Calculated properties

When RuRh3 (space group Pm-3m) is calculated with r2SCAN, the DOS(E_F) is 1.14 per eV per atom.

When Ag2BiMnS4 (space group Pmn2_1) is calculated with HSE06, the theoretical energy gap for one spin direction is 2.54 eV.

We ran r2SCAN on ZrZn2In (space group P4/mmm) and found that its resistivity–mean free path product along the worst axis is 18.1 ×10⁻¹⁶ Ω m².

We ran r2SCAN+rVV10 on SrSnSb (space group Cmcm) and found that its resistivity–mean free path product along the worst axis is 33.5 ×10⁻¹⁶ Ω m².

When ordered Sr0.75Ca0.25SnO3 (space group Pm) is calculated with r2SCAN, the main component V_zz of the EFG tensor at Ca is -2.67 ×10²¹ V/m², the asymmetry parameter η of the Ca EFG tensor is 0.09, the magnitude of C_Q(Ca) is 2.63 MHz and the highest zero-field quadrupole resonance frequency of the Ca nuclei is 0.563 MHz.

When Ra3CaSn2O6 (space group P-3m1) is calculated with HSE06, the theoretical band gap E_g is 2.51 eV.

When NaLi2PuCl6 (space group R3) is calculated with r2SCAN, the splitting between the top valence band and the next same-spin band is 0.22 eV and the E_VBM − E_VBM(opposite spin) is 2.40 eV.

When Ca2Rh3PdGa4 (space group P-4m2) is calculated with r2SCAN, the width of the hyperbolic frequency range is 0.00 eV and the average interband contribution to Im(ε) in the 800–2500 nm range is 47.

We ran r2SCAN+rVV10 on Tl4Ru2OCl10 (space group I4/mmm) and found that its magnitude of C_Q(O) is 1.62 MHz and its highest zero-field quadrupole resonance frequency of the O nuclei is 0.486 MHz.

When ordered Cs1.5Rb0.5AgSb (space group Pm) is calculated with r2SCAN+rVV10, the electron effective mass along b is 0.33 m₀, the m_e* at 7° from a is 0.51 m₀ and the electron effective mass m_e* at 7° from the (001) normal is 0.71 m₀.

We ran r2SCAN on SrZnGe (space group P6_3/mmc) and found that its Zn 3d orbital occupancy per atom is 10, its centre of gravity of the occupied Zn 3d states with respect to the Fermi energy is -7.49 eV, its Ge 4s orbital occupancy per atom is 1.7, its centre of gravity of the occupied Ge 4s states with respect to the Fermi energy is -8.36 eV, its Ge 4p orbital occupancy per atom is 4.2 and its centre of gravity of the occupied Ge 4p states with respect to the Fermi energy is -2.01 eV.

When ordered Pd2Sb0.5As0.5 (space group Cmc2_1) is calculated with r2SCAN, the ε″ (interband, 3 eV) is 11 and the ε″ (interband, 5 eV) is 6.6.

We ran r2SCAN+rVV10 on PtC4N2H16Cl6 (space group Immm) and found that its electron effective mass m_n* (density of states) is 4.8 m₀, its conduction-band effective DOS at room temperature is 2.7e+20 cm⁻³, its energy distance from the lowest conduction band to the next is 0.15 eV, its valence-band hole effective mass is 5.9 m₀, its hole DOS mass m_dh is 11 m₀ and its N_V (300 K) is 9.6e+20 cm⁻³.

We ran r2SCAN on Sc3CuGa3Ge2 (space group P-62m) and found that its elastic constant C11 is 150 GPa, its elastic constant C12 is 72.9 GPa, its elastic constant C13 is 59.8 GPa, its elastic constant C33 is 180 GPa and its elastic constant C44 is 63.5 GPa.

We ran r2SCAN on VCo2Pt6 (space group Fmmm) and found that its magnetization M is 0.43 μ_B/atom.

We ran r2SCAN on ScMg2Cu3 (space group P4/mmm) and found that its resistivity–mean free path product along the worst axis is 11.5 ×10⁻¹⁶ Ω m².

When LiPd2O4 (space group Imma) is calculated with r2SCAN shifted to the HSE06 gap, the theoretical absorption onset relative to the band gap is 0.31 eV, the photon energy at which the direct absorption coefficient reaches 10 μm⁻¹ is 2.55 eV, the α_direct at λ = 589 nm is 0.00 per μm and the ideal solar cell efficiency η (thickness L = 0.5 μm, direct absorption) is 13.3 %.

We ran r2SCAN on KPb (space group I4_1/acd) and found that its shear modulus of elasticity is 8.1 GPa, its E is 20.2 GPa, its Poisson's ratio (μ) is 0.24, its ρ is 5.10 g/cm3, its inverse volume compressibility is 12.9 GPa and its elastic anisotropy (universal index) is 0.14.

When Y10Ge3As3 (space group P-62m) is calculated with r2SCAN, the Y 4d orbital occupancy per atom is 2.1, the centre of gravity of the occupied Y 4d states with respect to the Fermi energy is -2.07 eV, the Ge 4s orbital occupancy per atom is 1.4, the centre of gravity of the occupied Ge 4s states with respect to the Fermi energy is -8.59 eV, the Ge 4p orbital occupancy per atom is 3.2 and the centre of gravity of the occupied Ge 4p states with respect to the Fermi energy is -2.29 eV.

When Sr4Au3Zn (space group Pmm2) is calculated with r2SCAN (remark: metallic, and in good metals electrons carry most of the heat), the K/G is 2.28, the speed of longitudinal sound waves is 2.92 km/s, the shear wave velocity is 1.53 km/s, the average sound velocity is 1.72 km/s, the Debye characteristic temperature is 165 K and the theoretical minimum κ_L is 0.35 W/(m K).

When Ag3Au6Al (space group P2_1/m) is calculated with r2SCAN, the average QTAIM atomic volume of Ag is 16.0 Å^3, the average QTAIM atomic volume of Au is 19.5 Å^3 and the average QTAIM atomic volume of Al is 6.6 Å^3.

When AgFe2S3 (space group P2_1/c) is calculated with r2SCAN, the elastic constant C44 is 14.7 GPa, the elastic constant C55 is 19.1 GPa, the elastic constant C66 is 13.0 GPa, the elastic constant C15 is -1.5 GPa, the elastic constant C25 is -0.2 GPa and the elastic constant C35 is 0.9 GPa.

We ran r2SCAN on Eu2UO5 (space group C2/c) and found that its total DOS at the Fermi energy calculated with SOC is 1.08 per eV per atom.

We ran r2SCAN+U on manganese pyrovanadate (Mn2V2O7) (space group P2_1/c) and found that its hole effective mass m_h* normal to the (001) plane is 5.0 m₀, its hole effective mass along the b axis is 5.5 m₀ and its m_h* along a is 36 m₀.